First-principles data

| Compound | Case | Functional | Remark | Result |
|---|---|---|---|---|
| Al2O3 layer on the (0001) surface of GaN | Ga atom (bonded to 3 N at 1.86 to 1.88 Å; 2.0 Å from the defect's centre; 4.1 Å into the GaN from the interface at the Ga face (0001) of GaN) at interstitial H (charge +1; 2.2 Å into the GaN from the interface at the Ga face (0001) of GaN) in a stack | PBEsol ΔSCF on HSE06 geometries | atoms' shifts narrowly missed their lab check; one small model of the interface; the glass has partly ordered | core-level Ga 2p binding-energy shift (relative to the same atom without the defect) 1.09 eV; initial-state part of the Ga 2p shift (relative to the same atom without the defect) 1.23 eV; final-state (screening) part of the Ga 2p shift (relative to the same atom without the defect) -0.14 eV |
| amorphous 1:3:6 indium-gallium-zinc oxide | Ga atom (with a share of the trapped electrons; neighbours O at 1.84, 1.87 and 1.90 Å; nearest metal In at 2.63 Å; 1.93 Å from the defect) at an O vacancy (charge 0; the missing O was bonded to 1 In, 1 Ga and 2 Zn; nearest metals In at 1.6 Å, Ga at 1.9 Å, Zn at 2.1 Å, Zn at 2.1 Å and Zn at 3.5 Å) | LAK ΔSCF on r²SCAN geometries | not checked against measurements; a learned potential made the glass | core-level Ga 2p binding-energy shift (relative to its element's mean in the defect-free film) -0.07 eV |